At the LDA level, C5Br8F4N2O (C2/c) shows an average electron effective mass of 2.25 mₑ.
At the rMS-RPBEl level, AsOF (P21) shows an average electron effective mass of 1.13 mₑ.
According to r2SCAN, Pb5Ge3O8 (I4mm) has an average electron effective mass of 0.36 mₑ.
At the PBEsol level, Ca4Mg2As2BiSb (No. 8) ([001] axis strained by +1%, remaining dimensions unchanged) shows an average electron effective mass of 0.30 mₑ.
According to HSE06, CuAl3As2Te2 (No. 115) has an average electron effective mass of 0.39 mₑ.
At the PBEsol level, LiCuZnHfS4 (No. 16) (+1% axial strain in the [010] direction) shows an average electron effective mass of 0.50 mₑ.
According to rVV10, C4H5BrAtN3 (No. 2) (remark: doubtful) has an average electron effective mass of 5.02 mₑ.
According to rSCAN, C2H10N2OSe3W (No. 14) (at the lattice parameters of C2H10N2OS3W) has an average electron effective mass of 2.68 mₑ.
According to PBEsol, Ga2Ge2O7 (C2/c) has an average electron effective mass of 0.30 mₑ.
According to r2SCAN+rVV10, Pb3Cd2S5 (No. 139) (+0.75% biaxial strain parallel to (100)) has an average electron effective mass of 0.26 mₑ.
At the r2SCAN level, Pb2TiO4 (No. 139) (at the lattice parameters of Ca2TiO4) (remark: doubtful) shows an average electron effective mass of 0.68 mₑ.
According to LDA, Mg3Cd2HgSe6 (No. 156) (at p = 2 GPa) has an average electron effective mass of 0.10 mₑ.